DFT (PBEsol) gives trigonal MgZn5O6 (magnesium zinc oxide) in P3m1 (+3% uniaxial strain along [1-100], other dimensions held) an elastic strain energy of 6.418 meV atom⁻¹ and a uniaxial normal stress (compression negative) of 5.908 GPa.
PET-MAD-S 1.6 (machine-learned potential) predicts that monoclinic Sc4InN5 (scandium indium nitride) in C2/m (-1% uniaxial strain along [010]) has an elastic strain energy of 1.349 meV atom⁻¹ and a uniaxial normal stress (compression negative) of -3.748 GPa.
MACE-MPA-0 (machine-learned potential) predicts that C15 YIr2 in Fd-3m (-1.5% biaxial strain in the (001) plane) has an elastic strain energy of 7.144 meV atom⁻¹ and an average in-plane normal stress (+ tensile, − compressive) of -4.269 GPa.
DFT (PBE) gives monoclinic intermetallic Fe2Co3Ni in Cm (+1.5% biaxial strain in the (100) plane) (remark: doubtful) an elastic strain energy of 4.486 meV atom⁻¹.